DFT results

monoclinic K1 S2 Sb1 [C2/c]
functional: r²SCAN+rVV10 and r²SCAN
mean polar LO phonon energy: 28 meV

orthorhombic Ge1 O2 [Ima2]
functional: DFT (r2SCAN)
elastic tensor component C11: 110 GPa
elastic tensor component C12: 48.3 GPa
elastic tensor component C13: 15.0 GPa
elastic tensor component C22: 37.7 GPa
elastic tensor component C23: 5.0 GPa
elastic tensor component C33: 43.7 GPa

orthorhombic MgB12C2, at 300 K
functional: DFT (r2SCAN)
50% thermal conductivity accumulation frequency at 100 nm grain size: 280 cm-1
90% thermal conductivity accumulation frequency at 100 nm grain size: 520 cm-1

monoclinic Mn4 Rh1 S8 [C2/m], at 300 K
functional: DFT (r2SCAN)
size of cubic forces relative to harmonic forces in per cent for classical thermal motion: 18
four-phonon percentage of the total scattering rate of heat-carrying phonons: 4
percentage contribution of tunneling to thermal conductivity: 4